First-principles data

Task: estimate the DFT-LDA result for a substitutional Sn impurity at the Al site in In2AlAsSb2 (P3m1) (1/4 substitution) (remark: doubtful: it includes the strain energy of another functional's geometry).
Answer: substitution energy 0.64 eV

Q: What does LAK give for V3Mn3Sn2 intermetallic (P-6m2) (remark: doubtful)?
A: The average DOS within approximately ±0.4 eV of the Fermi level is 0.852 states/eV per atom, the degree of spin polarisation around EF is -3.09 % and the largest local magnetic moment (spin contribution) is 3.074 μ_B.

Q: What does DFT (r2SCAN) give for InNbP2Br2 (Pm)?
A: The calculated lowest direct band-gap energy E_dir is 0.824 eV.

Task: estimate the r²SCAN+D3(BJ) result for ordered Zr0.5Ti0.5O2(110) (C2/m) (3.7 Å thick film).
Answer: valence band maximum below the vacuum level 7.67 eV

Q: What does DFT (r2SCAN) give for rock-salt CdS(110) (17.2 Å thick film) (remark: doubtful: it includes the strain energy of another functional's geometry)?
A: The specific surface energy is 0.76 J/m^2.

Task: estimate the DFT (PBE) result for titanium vanadium oxide (Ti3VO8) (C2/m).
Answer: largest local magnetic moment (spin contribution) 0.845 μ_B

Q: What does PBE+D3(BJ) give for WSTe (Pm)?
A: The unit-cell edge length a is 5.894 Å, the b is 3.309 Å, the unit cell dimension c is 13.13 Å, the calculated density is 8.908 g cm⁻³, the mean nearest-neighbour distance is 2.538 Å and the β (conventional cell) is 90.28 °.

Task: estimate the MACE-MPA-0 (machine-learned potential) result for CsCl-type LaHg(110) (Pm-3m) (5.5 Å thick film).
Answer: specific surface energy 0.66 J/m^2

Task: estimate the DFT (PBEsol) result for Hf4CN(100) (Cmmm) (15.2 Å thick film).
Answer: average DOS within approximately ±0.2 eV of the Fermi level 0.602 states/eV per atom

Task: estimate the DFT (PBEsol) result for a (10-10) slab of silver lithium chloride (AgLiCl2) (R-3m) (6.5 Å thick film).
Answer: valence band maximum below the vacuum level 5.91 eV

Task: estimate the DFT (PBEsol) result for a substitutional B impurity at the S site in SrSO3 (P2_1/m) (1/6 substitution).
Answer: unit-cell edge length a 4.371 Å, b 5.253 Å, unit cell dimension c 6.300 Å, average distance from the dopant site to its 3 nearest neighbors 1.371 Å and relative change in mean atomic volume -0.154 %

Task: estimate the PBE+D3(BJ) result for MgZnCl4 (C2/m) (under +1.6% of biaxial strain in the (100) plane ({0001} on the underlying hexagonal axes)).
Answer: unit-cell edge length a 11.80 Å, b 3.647 Å and unit cell dimension c 6.310 Å

Q: What does DFT (PBE) give for a thin (001)-oriented layer of tungsten molybdenum silicide (WMo2Si6) (~10 Å thick ({100} of the parent tetragonal lattice), outermost Mo replaced by Ta)?
A: The calculated energy band gap is 0.00 eV.

Task: estimate the r²SCANh result for ordered Mg0.5Zn0.5Se (R-3m).
Answer: calculated maximum gap around the Fermi energy 1.418 eV and calculated gap between the highest occupied and lowest unoccupied levels 1.418 eV

Task: estimate the PBE+D3 result for wurtzite ZnS.
Answer: calculated energy band gap 2.29 eV
In the lab, it shows a band gap of 3.91 eV (2H, 2 K, gap at Gamma).

Task: estimate the DFT (PBE) result for MgMn2Ir intermetallic (Ama2) (remark: not the ground state).
Answer: cell volume per atom 15.1 Å³/atom